Calculated properties

crystal & symmetry & system & method & result \\
\hline
ZrTiO$_{4}$ & I$\bar{4}$m2 & (100) surface plane, 7.8 Å film & r²SCAN & VBM depth below vacuum 7.1 eV \\
W3O8 & Cmmm & - & GGA-PBEsol & density of states within about 0.4 eV of the Fermi energy 0.325 states/eV per atom \\